First-principles data

rev-vdW-DF2 gives the band of the O-H stretch of weakly hydrogen-bonded OH bonded to Si (one mode per cell) at the reacting site after the step O-H* + GaMe3 → O-GaMe2* + CH4 on α-cristobalite SiO2(101) with 4.9 single silanols per nm² (1.6 nm² cell) (remark: such values missed their lab check in r2SCAN+rVV10; the product may have lower forms) a harmonic wavenumber of 3441 cm-1.